Calculated properties

FeCo4Al3 (space group P4/mmm), (110) surface, 8.0 Å film | PET-OMat-S (machine-learned potential) | specific surface energy: 2.15 J m⁻²
GaCu2Y3Mg3 (space group P-62m), (10-10) facet, 6.4 Å slab | DFT-HSE06 (remark: doubtful: it includes the strain energy of another functional's geometry) | specific surface energy: 1.25 J m⁻²
PdV (space group P4/mmm), (110) facet, 9.4 Å slab | DFT-r2SCAN | specific surface energy: 2.40 J m⁻²
RuZr4 (space group I4/m), (100) facet, 11.7 Å slab | optB88-vdW (remark: doubtful: it includes the strain energy of another functional's geometry) | specific surface energy: 2.03 J m⁻²